Calculated properties

formula  theory  remark  result
junction between Ag<sub>0.5</sub>K<sub>0.5</sub>NbO<sub>3</sub> and AgNbO<sub>3</sub>, pseudomorphic on SrTiO<sub>3</sub>(001)  a dielectric-dependent hybrid with spin–orbit coupling  this method failed a lab check: barrier for electrons  electron barrier from the first layer into the second -0.017 eV
WSi<sub>2</sub>(001) deposited on P(010)  r2SCAN+rVV10  this method failed a lab check: work of separation  work of separation 1.16 J/m²
rhombohedral LaAlO<sub>3</sub>(01-12) deposited on Ta(100)  r2SCAN+rVV10  an idealized interface; this method failed its lab check  inverse interface capacitance with frozen ions 1.2 m²/F; added equivalent oxide thickness with frozen ions 0.4 Å
SrGeO<sub>3</sub>(11-1) deposited on Sr<sub>3</sub>SiO<sub>5</sub>(100)  r2SCAN+rVV10  -  work of separation 1.18 J/m²; shortest distance across 2.38 Å; interface dipole 2.20 eV